Simulation summary

compound & lab value & method & remark & result \\
\hline
In0.125Ga0.875As/Al0.9375Ga0.0625As0.75Sb0.25 on GaAs(001) & - & HSE06+SOC & - & electron barrier from the first layer into the second 0.206 eV; hole barrier from the first layer into the second 0.113 eV; calculated first layer's gap 1.09 eV; calculated second layer's gap 1.41 eV \\
junction between CdSe1−xTex (x = 0.8125) and Zn0.0625Cd0.8125Mg0.125Te on a (001) CdTe substrate & - & HSE06+SOC & - & electron barrier from the first layer into the second 0.295 eV; hole barrier from the first layer into the second 0.0233 eV; calculated first layer's gap 1.13 eV; calculated second layer's gap 1.45 eV \\
junction between ZnxCd1−xSe (x = 0.5625) and Hg0.0625Zn0.1875Cd0.125Mg0.625Se on a (001) InP substrate & - & HSE06+SOC & - & electron barrier from the first layer into the second 0.336 eV; hole barrier from the first layer into the second 0.453 eV; calculated first layer's gap 1.78 eV; calculated second layer's gap 2.56 eV \\
junction between InxAl1−xN (x = 0.125) and GaN on a (0001) AlN substrate & - & HSE06+SOC & - & electron barrier from the first layer into the second -0.580 eV; calculated first layer's gap 4.46 eV; calculated second layer's gap 3.32 eV \\
junction between In0.25Ga0.75As0.3125Sb0.6875 and Al0.125Ga0.875As0.125Sb0.875 on a (001) InAs substrate & - & HSE06+SOC & - & electron barrier from the first layer into the second 0.317 eV; hole barrier from the first layer into the second -0.00543 eV; calculated first layer's gap 0.336 eV; calculated second layer's gap 0.648 eV \\
β-Al1.25Ga0.75O3/β-Al1.5In0.25Ga0.25O3 on β-Al0.5Ga1.5O3(010) & - & a dielectric-dependent hybrid+SOC & - & electron barrier from the first layer into the second -0.354 eV; calculated first layer's gap 6.53 eV; calculated second layer's gap 6.30 eV \\
junction between Ge and Si1−xGex (x = 0.65625) on a (001) Ge0.875Sn0.125 substrate & - & HSE06+SOC & - & electron barrier from the first layer into the second -0.155 eV; hole barrier from the first layer into the second 0.162 eV; calculated first layer's gap 0.401 eV; calculated second layer's gap 0.408 eV \\
junction between Si1−xGex (x = 0.875) and In0.3125Al0.3125Ga0.375P0.875Sb0.125 on a (110) Ge substrate & - & HSE06+SOC & this method failed a lab check: barrier for electrons & electron barrier from the first layer into the second 0.254 eV \\
junction between InAs1−xSbx (x = 0.5) and In0.5Ga0.5As0.5Sb0.5 on a (001) GaSb substrate & - & HSE06+SOC & - & electron barrier from the first layer into the second 0.120 eV; hole barrier from the first layer into the second 0.141 eV; calculated first layer's gap 0.0744 eV; calculated second layer's gap 0.335 eV \\
junction between MgSe and ZnS1−xTex (x = 0.625) on a (001) InP substrate & - & HSE06+SOC & - & electron barrier from the first layer into the second -0.180 eV; hole barrier from the first layer into the second -1.49 eV; calculated first layer's gap 3.52 eV; calculated second layer's gap 1.85 eV \\
GaN/In0.1875Ga0.8125N on ZnO(10−10) & - & HSE06+SOC & - & electron barrier from the first layer into the second -0.437 eV; calculated first layer's gap 3.05 eV; calculated second layer's gap 2.44 eV \\
YGa0.25Sc0.75O3/LaAl0.5Y0.5O3 on SrTiO3(001) & - & a dielectric-dependent hybrid+SOC & this method failed a lab check: barrier for electrons & electron barrier from the first layer into the second -0.0798 eV \\
junction between Al0.25Ga0.75As0.125P0.875 and GaAs1−xPx (x = 0.75) on a (001) GaP substrate & - & HSE06+SOC & - & electron barrier from the first layer into the second 0.135 eV; hole barrier from the first layer into the second -0.252 eV; calculated first layer's gap 2.10 eV; calculated second layer's gap 1.99 eV \\
junction between ZnxCd1−xTe (x = 0.0625) and InSb on a (110) InSb substrate & - & HSE06+SOC & this method failed a lab check: barrier for electrons & electron barrier from the first layer into the second -0.479 eV \\
Si0.625Ge0.375/Ge on Si0.625Ge0.375(001) & - & HSE06+SOC & - & electron barrier from the first layer into the second 0.313 eV; hole barrier from the first layer into the second -0.654 eV; calculated first layer's gap 0.990 eV; calculated second layer's gap 0.649 eV \\
junction between InAs1−xPx (x = 0.5) and In0.4375Al0.4375Ga0.125As0.875P0.125 on a (001) InP substrate & - & HSE06+SOC & - & electron barrier from the first layer into the second 0.427 eV; hole barrier from the first layer into the second 0.125 eV; calculated first layer's gap 0.834 eV; calculated second layer's gap 1.39 eV \\
junction between GaSb and AlSb on a (110) GaAs0.1Sb0.9 substrate & the interface of GaSb with AlSb: conduction band offset = 0.5 eV (in size, superlattice, photoemission), valence band offset = 0.39 eV (in size, (100) face, AlSb on GaSb(100), photoemission) & HSE06+SOC & - & electron barrier from the first layer into the second 0.217 eV; hole barrier from the first layer into the second 0.421 eV; calculated first layer's gap 0.647 eV; calculated second layer's gap 1.28 eV \\
junction between AlxGa1−xSb (x = 0.25) and Al0.1875Ga0.8125As0.125Sb0.875 on a (001) InAs substrate & - & HSE06+SOC & - & electron barrier from the first layer into the second -0.188 eV; hole barrier from the first layer into the second 0.0272 eV; calculated first layer's gap 0.898 eV; calculated second layer's gap 0.737 eV \\
KNbO3/LaAl0.5Y0.5O3 on SrTiO3(001) & - & a dielectric-dependent hybrid+SOC & this method failed a lab check: barrier for electrons & electron barrier from the first layer into the second 3.77 eV \\
junction between ZnxCd1−xSe (x = 0.1875) and CdS1−xSex (x = 0.125) on a (001) InP substrate & - & HSE06+SOC & - & electron barrier from the first layer into the second 1.25e-05 eV; hole barrier from the first layer into the second 0.511 eV; calculated first layer's gap 1.46 eV; calculated second layer's gap 1.97 eV \\
junction between GaAs1−xSbx (x = 0.75) and In0.1875Al0.25Ga0.5625As0.3125Sb0.6875 on a (001) GaSb substrate & - & HSE06+SOC & - & electron barrier from the first layer into the second 0.148 eV; hole barrier from the first layer into the second 0.172 eV; calculated first layer's gap 0.325 eV; calculated second layer's gap 0.645 eV \\
GaAs/In0.0625Ga0.9375As on In0.0625Ga0.9375As(001) & - & HSE06+SOC & - & electron barrier from the first layer into the second -0.0775 eV; hole barrier from the first layer into the second 0.00723 eV; calculated first layer's gap 1.24 eV; calculated second layer's gap 1.17 eV \\
junction between InxAl1−xP (x = 0.5625) and InxAl1−xAs (x = 0.0625) on a (001) In0.0625Al0.9375As substrate & - & HSE06+SOC & - & electron barrier from the first layer into the second -0.0118 eV; hole barrier from the first layer into the second -0.203 eV; calculated first layer's gap 2.19 eV; calculated second layer's gap 1.97 eV \\
AgNbO3/Ca0.5Pb0.5SnO3 on SrTiO3(001) & - & a dielectric-dependent hybrid+SOC & this method failed a lab check: barrier for electrons & electron barrier from the first layer into the second 1.40 eV \\
junction between Si1−xGex (x = 0.78125) and Si on a (001) Si0.9375Sn0.0625 substrate & - & HSE06+SOC & - & electron barrier from the first layer into the second -0.483 eV; hole barrier from the first layer into the second 0.659 eV; calculated first layer's gap 0.741 eV; calculated second layer's gap 0.918 eV \\
Al0.75Ga0.25P/GaP on GaP(110) & - & HSE06+SOC & - & electron barrier from the first layer into the second 0.453 eV; hole barrier from the first layer into the second -0.431 eV; calculated first layer's gap 2.20 eV; calculated second layer's gap 2.22 eV \\
junction between InxGa1−xAs (x = 0.875) and AlAs1−xSbx (x = 0.1875) on a (001) InP substrate & - & HSE06+SOC & - & electron barrier from the first layer into the second 0.808 eV; hole barrier from the first layer into the second 0.313 eV; calculated first layer's gap 0.369 eV; calculated second layer's gap 1.49 eV \\
junction between KNbO3 and SrxCa1−xHfO3 (x = 0.5) on a (001) CaZrO3 substrate & - & a dielectric-dependent hybrid+SOC & this method failed a lab check: barrier for electrons & electron barrier from the first layer into the second 3.10 eV \\
junction between InxAl1−xP (x = 0.625) and In0.375Ga0.625As0.9375P0.0625 on a (001) In0.5Al0.5P substrate & - & HSE06+SOC & - & electron barrier from the first layer into the second -0.623 eV; hole barrier from the first layer into the second -0.719 eV; calculated first layer's gap 2.22 eV; calculated second layer's gap 0.880 eV \\
junction between GaAs1−xPx (x = 0.9375) and Al0.75Ga0.25As0.375P0.625 on a (001) In0.375Al0.625P substrate & - & HSE06+SOC & - & electron barrier from the first layer into the second -0.117 eV; hole barrier from the first layer into the second 0.358 eV; calculated first layer's gap 1.68 eV; calculated second layer's gap 1.93 eV \\
In0.25Al0.75Sb/AlSb on AlSb(001) & - & HSE06+SOC & - & electron barrier from the first layer into the second 0.00822 eV; hole barrier from the first layer into the second 0.185 eV; calculated first layer's gap 1.35 eV; calculated second layer's gap 1.54 eV \\
junction between In0.125Ga0.875As0.125P0.875 and In0.375Al0.3125Ga0.3125As on a (001) GaAs substrate & - & HSE06+SOC & - & electron barrier from the first layer into the second -0.208 eV; hole barrier from the first layer into the second -0.236 eV; calculated first layer's gap 1.77 eV; calculated second layer's gap 1.33 eV \\